{"compound": "VCr2C2", "space_group": "Cmcm, #63", "method": "r2SCAN", "maximum atomic magnetic moment μ_max [μ_B]": 1.83, "Js [T]": 0.00, "modulus of the electron spin polarization P(EF) [%]": 0.00, "ferromagnetic stabilization energy relative to the lowest competing magnetic order [meV per magnetic atom]": -117}
{"compound": "RbAg2I3", "space_group": "Cmcm, #63", "method": "HSE06", "calculated min. direct gap [eV]": 3.19, "calculated Eg^SOC [eV]": 2.95}
{"compound": "Bi7Ta3O18", "space_group": "P1, #1", "method": "HSE06", "calculated min. direct gap [eV]": 3.88, "calculated Eg^SOC [eV]": 3.32}
{"compound": "AgAlGeTe4", "space_group": "I-4, #82", "method": "AFQMC on the volume (with the RPA's size correction)", "bulk modulus K calculated with AFQMC [GPa]": 34, "equilibrium volume V0 from auxiliary-field QMC [Å3/atom]": 31.03, "volume correction ΔV/V from AFQMC [%]": -2.3}
{"compound": "rhombohedral Sb2Se3", "method": "r2SCAN+rVV10", "shear elastic modulus [GPa]": 22, "elastic modulus [GPa]": 55}
{"compound": "RuIrO4", "space_group": "Cmmm, #65", "method": "r2SCAN", "net magnetization [μ_B/atom]": 0.0}
{"compound": "Cu3AsSe2S2", "space_group": "C2, #5", "method": "r2SCAN", "net magnetization [μ_B/atom]": 0.0}
{"compound": "RbAuTe", "space_group": "P63/mmc, #194", "method": "r2SCAN+rVV10", "compression modulus [GPa]": 34}